Calculated properties

[HSE06 on r²SCAN geometries] Br-for-OH exchanged (0.9 nm⁻²) reconstructed amorphous InGaZnO4 with OH, recoil ejection of Br from the surface, PKA: outermost Br with 1 Br–In bond to the surface, direction: outward normal, cell: 1.16 nm², temperature: 0 K (remark: not checked against measurements; a learned potential made the glass): energy to remove a neutral Br atom to infinity without relaxation = 3.80 eV
[PBEsol on HSE06 geometries] wurtzite aluminum nitride [P6_3mc, No. 186], O_N–Ti_Al complex, charge 0, spin 1, about Cs symmetry, nucleus: N with 3 Al at 1.85 to 1.86 Å and 1 Ti at 2.14 Å, 2.14 Å from the atom with the most spin: a_iso(¹⁴N) = -2.51 MHz, ¹⁴N anisotropic hyperfine constant b (A∥ = a + 2b) = 0.45 MHz, e²Qq/h (¹⁴N) = -0.16 MHz, net spin within the atom's Voronoi cell = 0.039 electrons